Computed values

Ti2Ge (I4/mcm), (101) surface, 15.6 Å film; DFT-LDA (remark: doubtful: it includes the strain energy of another functional's geometry); surface energy 2.19 J/m²
Hf3ZrC2N2 (R3m), (11-20) surface plane, 8.1 Å thick; PET-OMAD-S (machine-learned potential); surface energy 3.29 J/m²
KSrSb (P6_3/mmc), (10-10) surface plane, 10.0 Å thick; r2SCAN+SOC (remark: doubtful: it includes the strain energy of another functional's geometry); surface energy 0.91 J/m²
Y2PdSe (R-3m), (11-20) surface, 7.9 Å film; HSE06 hybrid DFT (remark: doubtful: it includes the strain energy of another functional's geometry); surface energy 0.92 J/m²